DFT results

At the r2SCAN+D3(BJ) level, intermetallic Zn7Al [C2/m] shows a D(E) averaged from about 0.4 eV below to about 0.4 eV above EF of 0.306 states/eV per atom.
At the LDA level, Au substituting for Pt in Y2Pt [Pnma] (1 in 8) shows a D(E) averaged from about 0.4 eV below to about 0.4 eV above EF of 0.947 states/eV per atom.